[binary-encounter-Bethe (BEB) theory on G0W0 levels//ωB97X-D3(BJ)] gaseous AlMe(tBu), name: (tert-butyl)(methyl)aluminium (remark: this method missed its lab check): σ_max (total electron-impact ionization) = 19.2 Å²
[binary-encounter-Bethe (BEB) theory on G0W0 levels//ωB97X-D3(BJ)] gaseous ClO2, name: chlorine dioxide (remark: this method missed its lab check): σ_max (total electron-impact ionization) = 5.88 Å²
[binary-encounter-Bethe (BEB) theory on G0W0 levels//ωB97X-D3(BJ)] gaseous GaMe2(NSi2H6), name: (disilylamido)dimethylgallium (remark: this method missed its lab check): σ_max (total electron-impact ionization) = 20.3 Å²
[binary-encounter-Bethe (BEB) theory on G0W0 levels//ωB97X-D3(BJ)] gaseous HfCl(NH2)2, name: diamidochlorohafnium (remark: not checked against measurements): σ_max (total electron-impact ionization) = 14.5 Å², energy of the electron-impact ionisation cross-section maximum = 68 eV
[binary-encounter-Bethe (BEB) theory on G0W0 levels//ωB97X-D3(BJ)] gaseous OsF5, name: osmium pentafluoride (remark: not checked against measurements): σ_max (total electron-impact ionization) = 10.5 Å², energy of the electron-impact ionisation cross-section maximum = 114 eV
[binary-encounter-Bethe (BEB) theory on Hartree-Fock orbitals with an ωB97M-V threshold] gaseous In(AsH3), name: (arsine)indium (remark: this method missed its lab check): σ_max (total electron-impact ionization) = 10.9 Å²
[binary-encounter-Bethe (BEB) theory on Hartree-Fock orbitals with an ωB97M-V threshold] gaseous PH3, name: phosphine (remark: this method missed its lab check): σ_max (total electron-impact ionization) = 4.86 Å²
[binary-encounter-Bethe (BEB) theory on Hartree-Fock orbitals with an ωB97M-V threshold] gaseous GaCl(OH), name: chloro(hydroxo)gallium (remark: this method missed its lab check): σ_max (total electron-impact ionization) = 7.66 Å²